Computed values

MgTa2S4 (space group Imm2), at 16 GPa by HSE06 => calculated min. direct gap 0.900 eV
tetragonal Ca₂Ir₃As₄ (space group P4mm) by PBEsol+SOC => calculated band-gap energy 0.0 eV
monoclinic ZnYGaSe₂Te₂ (space group C2) by HSE06 => calculated min. direct gap 1.806 eV, direction-averaged hole mass m_h (harmonic mean) 0.462 mₑ
Ba7Sb3N2 (space group I4/mmm) by PET-MAD-S 1.6 (machine-learned potential) (remark: without LO-TO splitting) => highest phonon wavenumber at q = 0 (without LO–TO splitting) 231 cm^-1
rhombohedral Zr₆CSb (space group R3̄) by LDA => density of states within about 0.2 eV of the Fermi energy 0.782 states/eV per atom
triclinic C₂H₆N₁₀O₂ (space group P1̄) by B1WC => calculated min. direct gap 4.710 eV
triclinic C₉H₃BCl₄F₂N₂ (space group P1̄) by HSE06+D3(BJ) => calculated min. direct gap 2.099 eV, direction-averaged hole mass m_h (harmonic mean) 3.432 mₑ
orthorhombic Cs₂PtBi₂ (space group Cmcm), with the lattice vectors of Cs₂PtSb₂ by r2SCAN => calculated min. direct gap 0.690 eV